Computed values

At the harmonic transition-state theory on rev-vdW-DF2 level, SiClN(CH3)2* → N(CH3)2* + SiCl* over the Si-terminated (011) facet of PtSi (b < a < c) (remark: this method missed its lab check on barriers) shows a log10 of the forward rate constant in s⁻¹ (200 °C) of 7.6, a log10 of the forward rate constant in s⁻¹ (300 °C) of 8.6, a log10 of the forward rate constant in s⁻¹ (400 °C) of 9.3 and a log10 of the backward rate constant in s⁻¹ (300 °C, per site at unit coverages) of 6.6.

According to B3LYP-D4/C-PCM with no outer waters, the aqueous [Ag(CN)(H2O)2] complex (distorted T-shaped, singlet, ligand bound by 1 C; ligand, in any protonation state: cyanide) has a highest harmonic wavenumber of 3846 cm-1.

According to r2SCAN+rVV10, a short-circuited Mo(110)/wurtzite Al0.75Sc0.25N(0001)/Mo(110) capacitor (8 cation planes thick, ordered alloy with zigzag chains of the rarer cation, bcc Mo strained to fit the film, abrupt single-domain model, planes counted from the interface that the polarization points away from) (remark: not checked against measurements; the electrode is strained by up to 6.3%) has a density of states at the Fermi level in cation plane 1 of 0.028 per eV per cation, a density of states at the Fermi level in cation plane 2 of 0.0019 per eV per cation, a density of states at the Fermi level in cation plane 3 of 0.00027 per eV per cation, a density of states at the Fermi level in cation plane 4 of 4.9e-05 per eV per cation, a density of states at the Fermi level in cation plane 5 of 0.00013 per eV per cation and a density of states at the Fermi level in cation plane 6 of 0.00087 per eV per cation.

At the HISS level, a V_O with two trapped H atoms in a-InGaZnO4 quenched at 270 K/ps (remark: a learned potential made the glass; not checked against measurements) shows a standard deviation over sites of the transition level (+2/0) of 0.13 eV and a standard deviation over sites of the transition level (+2/0, after any downhill hop at each charge) of 0.10 eV.

According to PBEsol + Boltzmann transport, Pmmn Cu3Al(100) under a thin melt-quenched SiO2 layer (layer of 39 atoms per nm², mean of 2 samples, 92 Å² surface cell, with the a axis shorter than b) (remark: the same calculation in r2SCAN missed its lab check on pure metals; a learned potential made the layer) has a diffuseness 1 - p of electron scattering (share of drift momentum lost, 0 if specular) of 0.511, an added resistivity times thickness per surface of a thick film (averaged over current directions) of 8.25 μΩ cm nm, an added resistivity times thickness per surface of a thick film (current along [001]) of 7.69 μΩ cm nm and an added resistivity times thickness per surface of a thick film (current along [010]) of 8.82 μΩ cm nm.

At the r2SCAN+rVV10 level, a free-standing (110) film of 8 cation layers cut from polar orthorhombic (Pca21) ZrO2 (polar axis c, with 3 × (O replaced by NH) on each face per 37 Å² cell) (remark: not checked against measurements; sensitive to the arrangement of H) shows a mean bond length in cation layer 7 (counted from the face with the higher vacuum level) of 2.131 Å and a mean bond length in cation layer 8 (counted from the face with the higher vacuum level) of 2.146 Å.

According to ωB97X-D3(BJ), gaseous Ir(NH2)3⁺ (doublet, cation of: triamidoiridium) has a zero-point energy of 2.203 eV.

At the HSE06 (partly with r2SCAN force constants) + T-matrix and Boltzmann transport level, oxygen-site fluorine in MgO (charge +1, no free-carrier scattering, 1e20 defects/cm³) (remark: the same calculation in r2SCAN missed its lab check on dopants that give free carriers; the defect's scattering is probably a little low) shows a reduction of the lattice thermal conductivity at 300 K of 8.8 % and an added thermal resistivity at 300 K of 1.8 m K/kW.

According to HSE06 + one-dimensional multiphonon theory, oxygen-site nitrogen in baddeleyite-type HfO2 (on the O site with 3 Hf neighbours at a mean 2.08 Å, net spin 0 μB at charge +3 and 1 μB at charge +2, in a metastable form at charge +3) (remark: one charge is never the lowest (negative U); a lower electronic state was found; the host also self-traps holes; the repulsion is overstated; such values missed their lab check badly, and real capture can be far faster) has a direct multiphonon capture cross-section at 300 K (hole capture at charge +2) of 2.2e-21 cm², a direct multiphonon capture cross-section at 150 K (hole capture at charge +2) of 7.2e-24 cm², a direct multiphonon capture cross-section at 450 K (hole capture at charge +2) of 3.6e-20 cm², a direct multiphonon capture coefficient at 300 K (hole capture at charge +2) of 1.4e-14 cm³/s and an activation energy of the capture cross-section near 300 K (hole capture at charge +2) of 0.20 eV.

According to r2SCAN+rVV10, N2O adsorbed on bare Rh(111) (coverage 1.01 per nm², intact) (remark: at best metastable, as a reacted form is lower in r2SCAN+rVV10) has a net Bader charge on the adsorbate of -0.67 e and a work function change on adsorption of 0.41 eV.

According to ωB97M(2)//PBE0-D3(BJ), the gas-phase reaction Se(OiPr)2 → Se(OiPr) + OiPr (remark: not checked against measurements) has a bond dissociation enthalpy at 298 K of 255.1 kJ/mol.

At the optB88-vdW//rev-vdW-DF2 level, SiH4/TiSi(210) (Si termination, lattice parameters b < c < a) (remark: the same calculation in rev-vdW-DF2 missed its lab check) shows an adsorption energy (negative if bound) of -1.04 eV.

According to PBEsol, a single Ru atom adsorbed on a pseudomorphic Nb bilayer on W(110) (remark: not checked against measurements; the added element's arrangement is assumed) has a hopping diffusion barrier in the easiest direction of 0.420 eV.

At the transition-state theory on HSE06-D3(BJ)//r2SCAN+rVV10 level, the reaction N-H* + Hf(MeCp)2Me(OMe) → N-Hf(MeCp)2Me* + MeOH (Hf(MeCp)2Me(OMe) = methoxo(methyl)bis(methylcyclopentadienyl)hafnium) at a full inhibitor layer of acetylacetone (enol) (bound by Hacac + NH2* → C5H7O2* + NH3; 3.4 per nm²), less one molecule per cell, on a-Si3N4 with 4.3 NH2/nm² and 4.3 NH/nm² (1.16 nm² cell, gas at 10 Pa) (remark: not checked against measurements; a higher saddle may lie on the way; a spectator ligand has slipped on or left its metal; its edge-sharing tetrahedra may be unusually reactive; one patch of a glass that a learned potential made; the slab has a lower form; with estimated vibrations) shows a log10 of the rate constant of the reaction from the adsorbed state in s⁻¹ (250 °C) of -23.8.

According to HSE06 on r2SCAN geometries, a Ga atom (bonded to 5 O; 3.20 Å from the defect) at an O vacancy (charge 0; the missing O was bonded to 1 In and 2 Ga; nearest metals Ga at 1.6 Å, Ga at 1.6 Å, In at 2.7 Å, Ga at 3.2 Å and Zn at 3.3 Å) in amorphous In-Ga-Zn oxide (In:Ga:Zn = 2:1:2) (remark: such values missed their lab check; a learned potential made the glass) has a quadrupole coupling C_Q of ⁷¹Ga of 13.5 MHz.

According to PBEsol + Boltzmann transport, Al-terminated CsCl-type NiAl(100) with 16.0 O atoms per nm², deposited at random and annealed (mean of 2 samples, 131 Å² surface cell) (remark: the same calculation in r2SCAN missed its lab check on pure metals) has a diffuseness 1 - p of electron scattering (share of drift momentum lost, 0 if specular) of 0.455 and an added resistivity times thickness per surface of a thick film of 5.22 μΩ cm nm.

At the ωB97M-V/SMD//B3LYP-D4 level, the first intermediate along the pathway for aqueous Al–Sb cleavage by H3PO4 in AlSb modeled as the Al(OH)2(H2O)-SbH2 cluster (3 further explicit waters, etchant at 1 mol/L, a path on which the metal first binds the new group; at this point: with the bond whole and a new group other than water on the metal) shows a Al-Sb Wiberg bond order (bond to the leaving group) of 0.85, an intrinsic atomic orbital charge on the central Al of 1.21 e and an intrinsic atomic orbital charge on the leaving Sb of -0.09 e.

According to ωB97X-D3(BJ), gaseous BH(NH3)⁻ (doublet, in loosely held pieces, anion of: amminehydridoboron) (remark: the ion is at best metastable) has a shortest B-H distance of 1.251 Å and a B-N distance of 3.476 Å.

At the r²SCAN level, an O atom (bonded to 2 In and 1 Ga at 1.95 to 2.13 Å) in amorphous 2:3:1 indium-gallium-zinc oxide (defect-free, quenched sample 1) (remark: such values missed their lab check; a learned potential made the glass) shows a quadrupole coupling C_Q of ¹⁷O of 6.01 MHz and a field-gradient asymmetry η of 0.28.

According to rev-vdW-DF2//r2SCAN+rVV10, the ligand transfer O* + TiF4 → O-TiF3* + F*, which hands F to a top Mo atom (originally bonded to 6 O) on clean α-MoO3(010) surface (1.29 nm² cell) (remark: not checked against measurements; a lower path may exist; the slab may be too thin) has an activation barrier (from the adsorbed state) of 0.89 eV, a transition-state energy (relative to the separated reactants) of 0.62 eV, a reverse barrier of 0.07 eV and an overall barrier (largest rise from any state to a later one) of 0.89 eV.

According to rev-vdW-DF2, the band of the C-H stretch of CH3 bonded to N (the 2nd highest in wavenumber of 5 such; 4 modes per cell) at the reacting site after the step Hf(NMe2)4 → Hf(NMe2)3* + NMe2* on bare Ru(0001) (1.0 nm² cell) (remark: the product may have lower forms) has a mean length of the stretching bonds of 1.110 Å.

According to transition-state theory on optB88-vdW//r2SCAN+rVV10, MoO2Cl2 adsorbed on a full inhibitor layer of butyltrihydroxysilane (bound by Si(nBu)(OH)3 + H* → SiC4H11O2* + H2O; 2.8 per nm²) on amorphous SiO2 with 4.1 OH per nm² (1.45 nm² cell, gas at 10 Pa) (remark: not checked against measurements; one patch of a glass that a learned potential made; the slab has a lower form; with estimated vibrations) has a log10 of the equilibrium fractional coverage by the intact molecule, ignoring reactions (400 °C) of -6.1.

According to rev-vdW-DF2, substitutional tungsten on the selenium sublattice of an unsupported 2H-WSe2 monolayer at 4% tensile biaxial strain has a most stable charge with Fermi level in mid gap of 0.00 e.

At the RPBE on rescaled r2SCAN geometries level, a freestanding 1.12 nm thick membrane with (110) surface orientation, made of Mo in Im-3m, No. 229 (5 atomic layers, 300 K, current along [001]) (remark: not checked against measurements) shows a ballistic conductance per width of 19.8 G₀/nm, a ballistic conductance per cross-sectional area of 1.37 ×10¹⁵ S/m², a ratio to the bulk's ballistic conductance per area of 1.10 and a ratio to the bulk's conductivity (at the same constant relaxation time) of 0.934.

At the HSE06 level, Al2NiY in Cmcm, No. 63 (r2SCAN structure, axes a < c < b) shows a ballistic conductance per area (across the (111) plane) of 0.483 ×10¹⁵ S/m².

According to HSE06 (partly with r2SCAN force constants) + T-matrix and Boltzmann transport, lithium in an interstitial position in BN in F-43m, No. 216 (charge +1, no free-carrier scattering, 1e20 defects/cm³) (remark: the same calculation in r2SCAN missed its lab check on dopants that give free carriers; the defect's scattering is probably a little low) has a reduction of the lattice thermal conductivity at 300 K of 24 % and an added thermal resistivity at 300 K of 0.35 m K/kW.

According to HSE06, a single vacancy in Ge (net spin 2 μB at charge -2 and 1 μB at charge -3) (remark: the spin is unsure) has a transition level above valence band (-2/-3) of 0.59 eV and a transition level below conduction band (-2/-3) of 0.20 eV.

According to LC-ωPBE-D3(BJ)/SMD//B3LYP-D4 with no outer waters, the aqueous conversion of [NiCl3(OH)(H2O)]²⁻ (distorted trigonal bipyramidal, triplet) to [NiCl3(OH)(H2O)2]²⁻ (octahedral, triplet) (balanced by liquid water) (remark: not checked against measurements; a species may have a lower form) has a standard Gibbs energy change at 25 °C of 24.9 kJ/mol.

According to HSE06 at r2SCAN's lattice, C on Si's site next to Si on C's site in 4H-SiC in P63mc (4H polytype, charge 0, Cs symmetry, local vibrational mode: the 3rd highest of 4, in a phonon gap) (remark: its lab check passed, but had no case like this) has a harmonic wavenumber of 730 cm-1.

According to PBEsol, V5SiB2 in I4/mcm (r2SCAN structure) has a mean Fermi velocity of 2.93 ×10⁵ m/s.

According to DLPNO-CCSD(T)/CBS//B3LYP-D4 plus ωB97M-V/SMD solvation with no outer waters and a literature proton hydration energy, the reaction [Ir(OH)(H2O)5]²⁺ ⇌ [Ir(OH)2(H2O)4]⁺ + H⁺ in aqueous solution (remark: the same calculation in ωB97M-V/SMD missed its lab check; the method's mean absolute error on like measurements is 4.4 log units) has a pKa at 25 °C of 1.7.

At the r2SCAN+rVV10 level, Si(111), with one H on each top Si atom, after adsorbing 2.6 HF per nm² (1.15 nm² cell) (remark: a rebuilt layer, which a real surface needn't reach) shows a mean Bader charge before the modification (surface Si bonded to 1 H of the added atoms) of 0.45 e, a mean Bader charge after the modification (surface Si bonded to 1 H of the added atoms) of 1.14 e, a mean length of the intact back bonds to Si before the modification (surface Si bonded to 1 H of the added atoms) of 2.350 Å and a mean length of the intact back bonds to Si after the modification (surface Si bonded to 1 H of the added atoms) of 2.340 Å.